Q: What does LAK on r2SCAN geometries give for an H atom (neighbours Zn at 1.62 Å (which has 2 O), Zn at 1.69 Å (3 O); nearest O at 2.67 and 2.75 Å) at an O vacancy holding one H (charge 0; as H on metal; the missing O was bonded to 1 Ga and 2 Zn; nearest metals Zn at 1.2 Å, Ga at 1.7 Å, Zn at 2.5 Å, Zn at 3.3 Å and Ga at 3.4 Å) in amorphous Ga-Zn oxide (Ga:Zn = 1:2) (remark: not checked against measurements; a learned potential made the glass; it may ionize in a larger cell; this form is never the stable one in HSE06)?
A: The ¹H isotropic hyperfine parameter a is 205 MHz, the principal value of A(¹H) with the smallest magnitude is 198 MHz, the intermediate-magnitude principal value of the ¹H hyperfine tensor is 200 MHz and the principal value of A(¹H) with the largest magnitude is 217 MHz.

Q: What does HSE06 on r2SCAN geometries give for an H atom (neighbours Zn at 1.63 Å (which has 3 O), Zn at 1.71 Å (3 O); nearest O at 2.49 and 2.79 Å) at an O vacancy holding one H (charge 0; as H on metal; the missing O was bonded to 5 Zn; nearest metals Zn at 2.0 Å, Zn at 2.2 Å, Zn at 2.2 Å, Zn at 2.4 Å and Zn at 2.5 Å) in amorphous gallium-zinc oxide (1:5 Ga:Zn) (remark: not checked against measurements; a learned potential made the glass; it may ionize in a larger cell; this form is never the stable one in HSE06)?
A: The ¹H isotropic hyperfine parameter a is 41.5 MHz, the principal value of A(¹H) with the smallest magnitude is 38.1 MHz, the intermediate-magnitude principal value of the ¹H hyperfine tensor is 38.4 MHz and the principal value of A(¹H) with the largest magnitude is 48.0 MHz.

Q: What does HSE06 on r2SCAN geometries give for an H atom (neighbours Zn at 1.53 Å (which has 2 O); nearest O at 2.53 and 2.85 Å) at an O vacancy holding one H (charge 0; as H on metal; the missing O was bonded to 1 Ga and 2 Zn; nearest metals Zn at 1.8 Å, Ga at 1.9 Å, Zn at 2.0 Å, Zn at 2.7 Å and Zn at 3.3 Å) in amorphous InGaZnO4 (remark: not checked against measurements; a learned potential made the glass; it may ionize in a larger cell; this form is never the stable one in HSE06)?
A: The ¹H isotropic hyperfine parameter a is 139 MHz, the principal value of A(¹H) with the smallest magnitude is 136 MHz, the intermediate-magnitude principal value of the ¹H hyperfine tensor is 138 MHz and the principal value of A(¹H) with the largest magnitude is 144 MHz.

Q: What does LAK on r2SCAN geometries give for an H atom (neighbours In at 1.81 Å (which has 4 O), In at 2.02 Å (3 O); nearest O at 2.45 and 2.69 Å) at an O vacancy with one H 2.7 Å away (charge 0; as H on metal; the missing O was bonded to 3 In; the metals nearest to the vacant site are In at 1.7 Å, Zn at 2.4 Å, In at 2.5 Å, Zn at 2.5 Å and Zn at 3.2 Å) in amorphous indium-zinc oxide (2:1 In:Zn) (remark: not checked against measurements; a learned potential made the glass; the structure isn't a minimum in HSE06; it may ionize in a larger cell; this form is never the stable one in HSE06)?
A: The ¹H isotropic hyperfine parameter a is 174 MHz, the principal value of A(¹H) with the smallest magnitude is 173 MHz, the intermediate-magnitude principal value of the ¹H hyperfine tensor is 174 MHz and the principal value of A(¹H) with the largest magnitude is 177 MHz.

Task: estimate the HSE06 on r2SCAN geometries result for an H atom (neighbours Ga at 1.61 Å (which has 3 O), Ga at 1.79 Å (4 O); nearest O at 2.48 and 2.49 Å) at an O vacancy with one H 3.1 Å away (charge 0; as H on metal; the missing O was bonded to 2 Ga and 1 Zn; the metals nearest to the vacant site are In at 1.9 Å, Zn at 2.2 Å, Ga at 2.7 Å, In at 3.0 Å and Ga at 3.1 Å) in amorphous In-Ga-Zn-O (In:Ga:Zn = 1:1:2) (remark: not checked against measurements; a learned potential made the glass; it may ionize in a larger cell; this form is never the stable one in HSE06).
Answer: ¹H isotropic hyperfine parameter a 3.4 MHz, principal value of A(¹H) with the smallest magnitude 2.3 MHz, intermediate-magnitude principal value of the ¹H hyperfine tensor 2.4 MHz and principal value of A(¹H) with the largest magnitude 5.5 MHz

Q: What does HSE06 on r2SCAN geometries give for an H atom (neighbours In at 1.92 Å (which has 5 O), In at 2.11 Å (5 O); nearest O at 2.65 and 2.67 Å) at an O vacancy holding one H (charge 0; as H on metal; the missing O was bonded to 4 In; nearest metals In at 2.4 Å, In at 2.5 Å, In at 2.5 Å, In at 2.5 Å and In at 2.6 Å) in amorphous In2O3 (remark: not checked against measurements; a learned potential made the glass; it may ionize in a larger cell; this form is never the stable one in HSE06)?
A: The ¹H isotropic hyperfine parameter a is 73 MHz, the principal value of A(¹H) with the smallest magnitude is 70.1 MHz, the intermediate-magnitude principal value of the ¹H hyperfine tensor is 70.8 MHz and the principal value of A(¹H) with the largest magnitude is 78.1 MHz.

Q: What does LAK on r2SCAN geometries give for an H atom (neighbours Ga at 1.61 Å (which has 3 O), In at 2.33 Å (4 O); nearest O at 2.37 and 2.56 Å) at an O vacancy with one H 2.8 Å away (charge 0; as H on metal; the missing O was bonded to 1 In and 2 Ga; the metals nearest to the vacant site are Ga at 2.1 Å, In at 2.2 Å, Ga at 2.6 Å, In at 2.8 Å and Ga at 3.2 Å) in amorphous indium-gallium oxide (1:5 In:Ga) (remark: not checked against measurements; a learned potential made the glass; this form is never the stable one in HSE06)?
A: The ¹H isotropic hyperfine parameter a is 26 MHz, the principal value of A(¹H) with the smallest magnitude is 23.2 MHz, the intermediate-magnitude principal value of the ¹H hyperfine tensor is 24.6 MHz and the principal value of A(¹H) with the largest magnitude is 30.2 MHz.

Task: estimate the HSE06 on r2SCAN geometries result for an H atom (neighbours Zn at 1.58 Å (which has 3 O), In at 2.00 Å (4 O); nearest O at 2.45 and 2.76 Å) at an O vacancy holding one H (charge 0; as H on metal; the missing O was bonded to 2 In and 2 Zn; nearest metals In at 1.7 Å, In at 2.1 Å, Zn at 2.5 Å, Zn at 2.7 Å and Zn at 2.9 Å) in amorphous In-Ga-Zn oxide (In:Ga:Zn = 5:1:6) (remark: not checked against measurements; a learned potential made the glass; it may ionize in a larger cell; this form is never the stable one in HSE06).
Answer: ¹H isotropic hyperfine parameter a 65.3 MHz, principal value of A(¹H) with the smallest magnitude 60.7 MHz, intermediate-magnitude principal value of the ¹H hyperfine tensor 61.1 MHz and principal value of A(¹H) with the largest magnitude 74.2 MHz